MACE-MPA-0 (machine-learned potential) gives a (010)-oriented surface of MnBiS2Cl [Pnma, orthorhombic] (3.8-Å-thick slab) (remark: not the ground state) a surface energy γ of 0.2 J m-2.
HSE gives KNaCu2S2 [Imm2, orthorhombic] a theoretical bandgap of 1.4 eV.
GGA-PBEsol gives the (10-11) surface of Au3Al2 [R-3m] (10.5 Å film) a density of electronic states g(E) within roughly 0.2 eV on either side of the Fermi level of 0.403 states/eV per atom.
PET-OMat-S (machine-learned potential) gives LaPtAs [I4_1md, tetragonal] a V/N of 23 Å^3/atom.
GGA-PBEsol gives a (110)-oriented surface of TiVMoCo [F-43m, cubic] (6.3-Å-thick slab) a surface energy γ of 2.8 J m-2.
HSE gives Hf2GaN [R3m, rhombohedral] (remark: doubtful: it includes the strain energy of another functional's geometry) a formation energy from the elements of -1.2 eV per atom.
HSE gives Ag on the Cu site (site 3 of 3) in Cu2C3S3 [P-1, triclinic] (on 1 of 8 sublattice sites) (remark: doubtful: it includes the strain energy of another functional's geometry) an energy of substitution of 0.3 eV.
rMS-RPBEl gives La4InTe3 [I4/mmm, tetragonal] (remark: doubtful: it includes the strain energy of another functional's geometry) a formation energy from the elements of -1.4 eV per atom.
r²SCAN+rVV10 predicts that Ba3Ga2Ge2 [Immm] has a density of electronic states g(E) within roughly 0.4 eV on either side of the Fermi level of 0.374 states/eV per atom.
HSE predicts that Na2Ta2Se3Te [Cm, monoclinic] has a theoretical bandgap of 0.9 eV.
PBEsol+DMFT predicts that Fe11CoNi4 [C2/m] has a largest long-lived d-shell local moment in the paramagnetic state of 2.122 μ_B and a largest instantaneous d-shell magnetic moment of 2.526 μ_B.
r²SCAN+D3(BJ) predicts that a freestanding sheet of Hf2VSnS8 [P2/m, monoclinic] (1-layer slab) has an EA of 6.2 eV.